DFT results

Crystal	Space group	Method	Result	observed
CdMgSe2	Pc	r2SCAN+rVV10 shifted to the HSE06 gap	refractive index n (λ → ∞) 2.37; clamped-ion dielectric permittivity ε(∞) 5.60; n at 589 nm 2.57; Δn (long-wavelength limit) 0.060; birefringence at 589 nm 0.096; energy at which direct absorption first reaches 1 per micrometre 2.29 eV	-
AuCoNa2O4	Amm2	r2SCAN+U shifted to the HSE06 gap	refractive index n (λ → ∞) 1.99; clamped-ion dielectric permittivity ε(∞) 3.97; n at 589 nm 2.07; Δn (long-wavelength limit) 0.573; birefringence at 589 nm 0.658; constringence 18	-
CrSe2O6	P21/c	r2SCAN+U shifted to the HSE06 gap	refractive index n (λ → ∞) 2.14; clamped-ion dielectric permittivity ε(∞) 4.56; n at 589 nm 2.65; Δn (long-wavelength limit) 0.107; birefringence at 589 nm 0.447; energy at which direct absorption first reaches 1 per micrometre 2.02 eV	-
Li4Ag3SrF12	Im-3	r2SCAN shifted to the HSE06 gap	refractive index n (λ → ∞) 1.66; clamped-ion dielectric permittivity ε(∞) 2.76; n at 589 nm 1.70; constringence 25; energy at which direct absorption first reaches 1 per micrometre 3.68 eV; calculated absorption onset relative to the band gap 0.53 eV	-
In3YLa2Te6	C2/m	r2SCAN+rVV10 shifted to the HSE06 gap	refractive index n (λ → ∞) 3.13; clamped-ion dielectric permittivity ε(∞) 9.83; n at 589 nm 3.82; Δn (long-wavelength limit) 0.132; birefringence at 589 nm 0.281; energy at which direct absorption first reaches 1 per micrometre 1.81 eV	-
UCa2Tl3Se6	C2/m	r2SCAN+rVV10 shifted to the HSE06 gap	refractive index n (λ → ∞) 2.73; clamped-ion dielectric permittivity ε(∞) 7.47; n at 589 nm 3.29; Δn (long-wavelength limit) 0.153; birefringence at 589 nm 0.230; energy at which direct absorption first reaches 1 per micrometre 1.89 eV	-
MoCs2Br2Cl4	I4/mmm	r2SCAN+U+rVV10 shifted to the HSE06 gap	refractive index n (λ → ∞) 1.93; clamped-ion dielectric permittivity ε(∞) 3.74; n at 589 nm 2.04; Δn (long-wavelength limit) 0.017; birefringence at 589 nm 0.065; energy at which direct absorption first reaches 1 per micrometre 2.86 eV	-
Lu4Sc2C3S3	C2/c	r2SCAN shifted to the HSE06 gap	refractive index n (λ → ∞) 3.38; clamped-ion dielectric permittivity ε(∞) 11.5; n at 589 nm 3.38; Δn (long-wavelength limit) 0.396; birefringence at 589 nm 0.354; energy at which direct absorption first reaches 1 per micrometre 1.09 eV	-
tantalum dioxychloride	Cmcm	r2SCAN+rVV10 shifted to the HSE06 gap	refractive index n (λ → ∞) 2.14; clamped-ion dielectric permittivity ε(∞) 4.57; n at 589 nm 2.20; Δn (long-wavelength limit) 0.189; birefringence at 589 nm 0.228; constringence 23	-
IrLi6NaO6	C2/m	r2SCAN shifted to the HSE06 gap	refractive index n (λ → ∞) 2.14; clamped-ion dielectric permittivity ε(∞) 4.59; Δn (long-wavelength limit) 0.202; birefringence at 589 nm 2.620; energy at which direct absorption first reaches 1 per micrometre 1.74 eV; calculated absorption onset relative to the band gap 0.01 eV	-
Hf2ON2	P1	r2SCAN shifted to the HSE06 gap	refractive index n (λ → ∞) 2.47; clamped-ion dielectric permittivity ε(∞) 6.12; n at 589 nm 2.57; Δn (long-wavelength limit) 0.037; birefringence at 589 nm 0.043; constringence 20	-
La2Ti3O9	I23	r2SCAN shifted to the HSE06 gap	refractive index n (λ → ∞) 2.16; clamped-ion dielectric permittivity ε(∞) 4.65; n at 589 nm 2.23; constringence 23; energy at which direct absorption first reaches 1 per micrometre 4.15 eV; calculated absorption onset relative to the band gap 0.69 eV	-
N2H10In2B2P4O18	P-1	r2SCAN shifted to the HSE06 gap	refractive index n (λ → ∞) 1.59; clamped-ion dielectric permittivity ε(∞) 2.53; n at 589 nm 1.60; Δn (long-wavelength limit) 0.020; birefringence at 589 nm 0.020; constringence 79	-
MnCuSr3O6	C2/c	r2SCAN+U shifted to the HSE06 gap	refractive index n (λ → ∞) 2.01; clamped-ion dielectric permittivity ε(∞) 4.02; n at 589 nm 2.06; Δn (long-wavelength limit) 0.122; birefringence at 589 nm 0.144; constringence 26	-
Tl3CsBr4	Cmmm	r2SCAN shifted to the HSE06 gap + spin-orbit coupling	refractive index n (λ → ∞) 2.06; clamped-ion dielectric permittivity ε(∞) 4.22; n at 589 nm 2.17; Δn (long-wavelength limit) 0.007; birefringence at 589 nm 0.008; constringence 12	-
Hg2SBrCl	C2/m	r2SCAN+rVV10 shifted to the HSE06 gap	refractive index n (λ → ∞) 2.24; clamped-ion dielectric permittivity ε(∞) 5.02; n at 589 nm 2.39; Δn (long-wavelength limit) 0.241; birefringence at 589 nm 0.312; constringence 9.6	-
Sc(NH3)Cl3	P-1	r2SCAN+rVV10 shifted to the HSE06 gap	refractive index n (λ → ∞) 1.75; clamped-ion dielectric permittivity ε(∞) 3.05; n at 589 nm 1.78; Δn (long-wavelength limit) 0.047; birefringence at 589 nm 0.051; constringence 33	-
MnCd3Te4	Pmm2	r2SCAN+rVV10 shifted to the HSE06 gap	refractive index n (λ → ∞) 2.64; clamped-ion dielectric permittivity ε(∞) 6.99; n at 589 nm 3.08; Δn (long-wavelength limit) 0.006; birefringence at 589 nm 0.015; energy at which direct absorption first reaches 1 per micrometre 2.05 eV	-
PbZnMnF6	P-31c	r2SCAN+U shifted to the HSE06 gap	refractive index n (λ → ∞) 1.60; clamped-ion dielectric permittivity ε(∞) 2.57; n at 589 nm 1.62; Δn (long-wavelength limit) 0.001; birefringence at 589 nm 0.000; constringence 43	-
C16H16Np	P21/c	r2SCAN+rVV10 shifted to the HSE06 gap	refractive index n (λ → ∞) 1.91; clamped-ion dielectric permittivity ε(∞) 3.64; n at 589 nm 1.97; Δn (long-wavelength limit) 0.067; birefringence at 589 nm 0.066; energy at which direct absorption first reaches 1 per micrometre 3.56 eV	-
Co6SrO11	P63/mmc	r2SCAN+U shifted to the HSE06 gap	refractive index n (λ → ∞) 3.12; clamped-ion dielectric permittivity ε(∞) 9.76; n at 589 nm 3.82; Δn (long-wavelength limit) 0.137; birefringence at 589 nm 0.028; energy at which direct absorption first reaches 1 per micrometre 1.31 eV	-
ZnCaAs	C2/m	r2SCAN shifted to the HSE06 gap	refractive index n (λ → ∞) 3.74; clamped-ion dielectric permittivity ε(∞) 14.0; n at 589 nm 4.48; Δn (long-wavelength limit) 0.405; birefringence at 589 nm 0.357; energy at which direct absorption first reaches 1 per micrometre 1.11 eV	-
CuF2	C2/m	r2SCAN shifted to the HSE06 gap	refractive index n (λ → ∞) 1.65; clamped-ion dielectric permittivity ε(∞) 2.71; n at 589 nm 1.68; Δn (long-wavelength limit) 0.041; birefringence at 589 nm 0.038; constringence 25	-
C26H30N12O8	P-1	r2SCAN+rVV10 shifted to the HSE06 gap	refractive index n (λ → ∞) 1.72; clamped-ion dielectric permittivity ε(∞) 2.97; n at 589 nm 1.76; Δn (long-wavelength limit) 0.379; birefringence at 589 nm 0.416; constringence 28	-
potassium pentafluoromanganate(III)	C2/c	r2SCAN+U shifted to the HSE06 gap	refractive index n (λ → ∞) 1.44; clamped-ion dielectric permittivity ε(∞) 2.08; n at 589 nm 1.45; Δn (long-wavelength limit) 0.059; birefringence at 589 nm 0.062; constringence 62	K2MnF5 (phase not stated): refractive index 1.464 (at 589 nm, greatest principal value)
HfSe2S	P21/m	r2SCAN+rVV10 shifted to the HSE06 gap	refractive index n (λ → ∞) 3.08; clamped-ion dielectric permittivity ε(∞) 9.50; n at 589 nm 3.50; Δn (long-wavelength limit) 0.916; birefringence at 589 nm 1.383; energy at which direct absorption first reaches 1 per micrometre 1.58 eV	-
BaCuP	P-6m2	r2SCAN shifted to the HSE06 gap	refractive index n (λ → ∞) 3.27; clamped-ion dielectric permittivity ε(∞) 10.7; n at 589 nm 5.18; Δn (long-wavelength limit) 0.353; birefringence at 589 nm 1.025; energy at which direct absorption first reaches 1 per micrometre 1.81 eV	-
Gd2S3-type Sc2O3	Pnma	r2SCAN shifted to the HSE06 gap	refractive index n (λ → ∞) 2.16; clamped-ion dielectric permittivity ε(∞) 4.68; n at 589 nm 2.21; Δn (long-wavelength limit) 0.072; birefringence at 589 nm 0.076; constringence 33	Sc2O3 (Ia-3): electronic permittivity 3.96 (square of refractive index); Sc2O3 (cubic, Ia-3): refractive index 1.9943 (at 589 nm)
C2H7N7O3	Fdd2	r2SCAN+rVV10 shifted to the HSE06 gap	refractive index n (λ → ∞) 1.61; clamped-ion dielectric permittivity ε(∞) 2.60; n at 589 nm 1.64; Δn (long-wavelength limit) 0.143; birefringence at 589 nm 0.153; constringence 39	-
Dy2SiO4Se	Pbcm	r2SCAN shifted to the HSE06 gap	refractive index n (λ → ∞) 2.16; clamped-ion dielectric permittivity ε(∞) 4.69; n at 589 nm 2.24; Δn (long-wavelength limit) 0.036; birefringence at 589 nm 0.040; constringence 21	-
Sn2Ni3Li5O10	P-1	r2SCAN+U shifted to the HSE06 gap	refractive index n (λ → ∞) 2.42; clamped-ion dielectric permittivity ε(∞) 5.84; Δn (long-wavelength limit) 0.984; birefringence at 589 nm 0.759; energy at which direct absorption first reaches 1 per micrometre 1.53 eV; calculated absorption onset relative to the band gap 0.15 eV	-
Na2Sn3Cl8	C2/m	r2SCAN+rVV10 shifted to the HSE06 gap	refractive index n (λ → ∞) 1.98; clamped-ion dielectric permittivity ε(∞) 3.93; n at 589 nm 2.06; Δn (long-wavelength limit) 0.013; birefringence at 589 nm 0.012; constringence 16	-